First-principles data

Within GGA-PBEsol, Cu3Cr (I4/mmm) (on the lattice of CrAu3) is found to have an average nearest-neighbour interatomic distance of 2.832 Å and a ⟨d⟩ from the Cu site to its 12 NNs of 2.847 Å. Within rev-vdW-DF2, diarsenic trisulfide (As2S3) (P21/m) is found to have a reciprocal of the direction-averaged inverse hole effective mass of 0.472 m₀ and a median energy of optical transitions of 2.354 eV. Within revTPSS, Al9NiRu2Mo4 (P4mm) is found to have a density of states within about 0.4 eV of the Fermi energy of 0.501 states/eV per atom. Within optB88-vdW, Pt4VSSe9 (P3m1) is found to have a magnetic moment per atom of 0.09 μB/atom.